Calculated properties

Task: estimate the PBEsol result for the band of the symmetric C-H stretch of CH3 bonded to O (one mode per cell) at the reacting site after the step O-HfCl3* + MeOH → O-HfCl2(OMe)* + HCl (earlier: HfCl4 binds at O-H and loses Cl as HCl) on α-cristobalite SiO2(101) surface with 4.9 single silanol groups per nm² (cell area 1.6 nm²) (remark: not checked against measurements; the product may have lower forms; rough, from few k-points).
Answer: total in-plane IR intensity per cell (both components added) 52 km/mol

Task: estimate the rev-vdW-DF2 result for the band of the N-H stretch of hydrogen-bonded NH2 bonded to Hf and Si (the higher in wavenumber of 2 such; one mode per cell) at the reacting site after the step N-HfCl3* + NH3 → N-HfCl2(NH2)* + HCl (earlier: HfCl4 binds at N-H and loses Cl as HCl) on β-Si3N4(0001) with 6.0 NH2 and 6.0 NH per nm² (1.5 nm² cell) (remark: not checked against measurements; the product may have lower forms).
Answer: infrared intensity per cell for polarization perpendicular to the surface 32 km/mol

Q: What does PBEsol give for the band of the symmetric Si-H stretch of SiH3 bonded to Si (one mode per cell) at the reacting site after the step Si2H6(g) → Si2H5* + H* (at two neighbouring top atoms (bare Si and bare Si)) on otherwise hydrogen-terminated Si(111) surface (cell area 1.2 nm²) (remark: not checked against measurements; the product may have lower forms)?
A: The infrared intensity per cell for polarization perpendicular to the surface is 36 km/mol.